Simulation summary

aluminium diboride (P6/mmm) by SOGGA -> DOS within ~0.2 eV of E_F 0.123 states/eV per atom
AlGa2Ni2 (P-3m1), +0.5% biaxial strain in the (0001) plane by r²SCAN -> theoretical band gap 0.00 eV
PdBa4P (P2/m) by HSE -> DOS within ~0.4 eV of E_F 0.583 states/eV per atom
SbSeS (Cm) by PET-MAD-S 1.6+D3(BJ) (machine-learned potential) (remark: doubtful: the cell and its end members may not have kept one structure) -> ΔH_mix relative to SbSe2 (C2/m) and SbS2 (C2/m) 11.65 meV per atom
ordered In0.2Ga0.8P0.6As0.4 (R3m), +1.5% uniaxial strain along [11-20], other dimensions held by SevenNet-0+D3(BJ) (machine-learned potential) -> lowest ω_opt(Γ) (< 0 if imaginary) 39.11 1/cm
Na2SrMgBi2 (P-4m2) by MS-B86bl -> formation energy -0.45 eV atom⁻¹
AlScCO (P6_3mc) by r²SCAN -> theoretical band gap 1.51 eV
Cd2HgZn2S5 (R3m) by PET-OMAD-S+D3(BJ) (machine-learned potential) -> C44 17.27 GPa, Voigt-Reuss-Hill Poisson ratio ν_VRH 0.366, aggregate compressional wave velocity V_P 4.206 km/s, transverse sound velocity v_t of the polycrystalline aggregate 1.934 km/s, θ_D^el 231.9 K
Ti3Se5Te (P3m1) by PET-MAD-S 1.6 (machine-learned potential) (remark: doubtful: it includes the strain energy of another functional's geometry) -> formation energy -1.23 eV atom⁻¹
ordered In0.5Ga0.25Al0.25As (P3m1) by r2SCAN+D4 (remark: doubtful: it includes the strain energy of another functional's geometry) -> formation energy -0.41 eV atom⁻¹
GeBiTe2Se (C2), +0.5% biaxial strain in the (001) plane by LDA -> strain energy 0.304 meV per atom, direction-averaged in-plane stress σ_ip (positive for tension) 0.341 GPa
Ti2CoIr2CuGa2 (P-4m2) by MACE-MPA-0 (machine-learned potential) -> C44 93.03 GPa, Voigt-Reuss-Hill Poisson ratio ν_VRH 0.404, aggregate compressional wave velocity V_P 4.764 km/s, transverse sound velocity v_t of the polycrystalline aggregate 1.909 km/s, θ_D^el 267.4 K
Zn5CdS6 (R3m) by vdW-DF2 -> mean atomic volume 22.6 Å³/atom
NbYN2 (P6_3/mmc), +4.5% biaxial strain in the (0001) plane by GGA-PBEsol -> lowest ω_opt(Γ) (< 0 if imaginary) 108.0 1/cm
SnNi2Ta (Fm-3m) by HSE (remark: without LO-TO splitting) -> maximum zone-center phonon frequency (no LO-TO splitting) 186 1/cm
RhRuBa2Ge2 (P-4m2) by PET-OMat-S (machine-learned potential) -> K_0 41 GPa
TiSiC2 (R3m), +1% biaxial strain in the (0001) plane by r²SCAN -> lowest ω_opt(Γ) (< 0 if imaginary) 89.21 1/cm, average high-frequency dielectric constant 11.96, direction-averaged n(0) 3.459
MgCs2H4 (I4/mmm), +1.6% uniaxial strain along [100], other dimensions held by HSE -> mean nearest-neighbour (NN) spacing 2.319 Å, min. Mg–1NN distance 1.941 Å, maximum first-shell Mg–neighbour separation r_max 2.185 Å
L12-ordered Pt3Cr, +1.5% biaxial strain in the (001) plane, other dimensions held by LAK -> magnetic moment per atom 0.85 μB per atom [experimental value: unstrained Pt3Cr (Cu3Au type, Pm-3m): saturation moment per atom 0.545 μB (0 K, ordered state)]
Ca2In3GaTe8 (Pm), +3.6% biaxial strain in the (010) plane, other dimensions held by PET-OMat-S (machine-learned potential) -> lowest ω_opt(Γ) (< 0 if imaginary) 22.14 1/cm
Zn3Hg2MgS6 (P3m1), at 1.5 GPa by r²SCAN -> lowest ω_opt(Γ) (< 0 if imaginary) 18.93 1/cm
Ir2InCd (P4/mmm) by MACE-MPA-0 (machine-learned potential) -> Voigt–Reuss–Hill shear modulus 53.34 GPa, Hill-averaged Young's modulus 144.7 GPa, C11 201.3 GPa, C12 151.4 GPa, C13 155.6 GPa, C33 182.4 GPa
IrRuSrSe6 (P312) by SevenNet-l3i5 (machine-learned potential) -> Voigt–Reuss–Hill shear modulus 12.43 GPa, Hill-averaged Young's modulus 34.88 GPa, C11 95.36 GPa, C12 68.54 GPa, C13 39.70 GPa, C33 70.79 GPa
ordered Rb0.5Li2.5Bi (P3m1) by SG4 -> formation energy -0.44 eV atom⁻¹
ordered In0.25Ga0.5Al0.25Sb0.5As0.5 (Amm2) by r²SCAN (remark: doubtful: the gap is so narrow that the bands may be inverted) -> average electron effective mass 0.14 mₑ
Sc2InGaN4 (R3m), +2.4% uniaxial strain along [0001], other dimensions held by GGA-PBEsol -> mean nearest-neighbour (NN) spacing 2.225 Å, min. N–1NN distance 2.182 Å, maximum first-shell N–neighbour separation r_max 2.325 Å
rhenium ditelluride (P6_3/mmc) by r2SCAN+rVV10 -> mean atomic volume 26.3 Å³/atom
nickel monogermanide (P4/nmm), -4.5% biaxial strain in the (110) plane by r²SCAN -> out-of-plane strain normal to (110) 2.937 %
Pd2AgZn (P4/mmm), on the lattice of Au2AgZn by r2SCAN+D3(BJ)-ATM -> DOS within ~0.2 eV of E_F 0.240 states/eV per atom
Cd4BeSe5 (I-4), on the lattice of BeHg4Se5 by HISS -> theoretical band gap 2.27 eV
Sb2AsS2 (C2/m), at 2 GPa by HSE12s+SOC -> theoretical lowest direct band-gap energy E_dir 0.569 eV
Zn2CuLa (R3m), on the lattice of LaPtZn2 by r²SCAN -> intrinsic resistivity at 300 K 60.8 μΩ-cm